Simulation summary

According to DFT (PBE), ordered Cd0.75Hg0.25S (Pm) has a formation energy of -0.54 eV per atom.
According to rev-vdW-DF2, PtPdSe3Te (P2_1) has a formation energy of -0.23 eV per atom.
In experiments on Sc2O3 (cubic, Ia-3), the formation enthalpy is -1908.3 kJ/mol (298 K). According to MACE-MPA-0+D3(BJ) (machine-learned potential), Sc2O3 (R-3) has a formation energy of -3.68 eV per atom.
According to SevenNet-l3i5+D3(BJ) (machine-learned potential), RbSbF6 (R-3) has a formation energy of -2.67 eV per atom.
According to DFT (PBEsol), LiCa3MgB3N6 (R-3m) has a formation energy of -1.11 eV per atom.
At the PET-MAD-S 1.6 (machine-learned potential) level, a 2D sheet of Sb2Te2S shows a formation energy of -0.13 eV per atom.
According to AM05, Sc3GaO6 (R3) has a formation energy of -3.14 eV per atom.
At the DFT (PBE) level, Cs2Zn2B2As3PO16 (P1) (remark: doubtful: it includes the strain energy of another functional's geometry) shows a formation energy of -1.72 eV per atom.
At the DFT (PBEsol) level, Tl3AsSeS2 (Cm) shows a formation energy of -0.28 eV per atom.
According to optB88-vdW, ordered Sn0.5Ge0.5Se0.5S0.5 (Pm) has a formation energy of -0.45 eV per atom.
At the optB88-vdW level, a sheet of HfTaS2Se2 (Pm) (1 layer) shows a formation energy of -1.24 eV per atom.
According to DFT (PBEsol), ordered Hf0.5Ti0.5Mo0.5W0.5O4 (Pm) has a formation energy of -2.58 eV per atom.
At the MACE-MPA-0 (machine-learned potential) level, a 2D sheet of MgSiTe3 (R3m) (1-layer) (remark: doubtful: it includes the strain energy of another functional's geometry) shows a formation energy of -0.22 eV per atom.
According to DFT (PBEsol), Nb4CN4 (I4/m) has a formation energy of -1.03 eV per atom.
According to rev-vdW-DF2, a 2D sheet of BN (Fmm2) (1-layer) has a formation energy of -1.30 eV per atom.
According to r²SCAN+rVV10, Pb3SSe2 (Immm) (remark: doubtful: it includes the strain energy of another functional's geometry) has a formation energy of -0.69 eV per atom.